Computed values

Q: What does PBE0-D3(BJ) give for gaseous AlH3(NH3)?
A: The molecular dipole is 5.37 D, the E_HOMO is -7.43 eV, the computed ε_LUMO − ε_HOMO is 6.44 eV, the zero-point correction is 154.4 kJ/mol, the S° at T = 298 K is 270 J/(mol K) and the harmonic frequency of the strongest IR band is 1839 cm-1.